DFT results

an O vacancy with added Se near the interface of amorphous Al2O3 on amorphous InGaZnO4, 0.2 Å into the amorphous InGaZnO4 from interface 1 by DFT-r2SCAN (remark: one site in one model; a metastable level in HSE06; the glass itself may hold the carrier; includes a wider rearrangement of the stack; the same calculation in HSE06 missed its lab check) -> E(+1/0) − E_V, with E_V of amorphous InGaZnO₄ 1.08 eV
near-interface C_O with added H in a-SiO₂/a-InGaZnO₄ (model 2), z = 3.4 Å into amorphous InGaZnO₄, with z = 0 at interface 2 by DFT-r2SCAN (remark: one site in one model; one charge is only metastable; the glass itself may hold the carrier; the passivant doesn't stay bonded at the defect; includes a wider rearrangement of the stack; an unsure charge correction; the same calculation in HSE06 missed its lab check) -> E(+7/-1) − E_V, with E_V of amorphous InGaZnO₄ 1.58 eV